DFT results

Compound  Case  Method  Remark  ΔE$_{rxn}$ (separated reactants → separated products) [eV]
amorphous HfO$_{2}$ with 6.7 OH/nm²  reaction O-H* + GaCl3 → O-GaCl2* + HCl, 1.19 nm² cell  ωB97M-V//r²SCAN+rVV10  not checked against measurements; one patch of a glass that a learned potential made  -0.90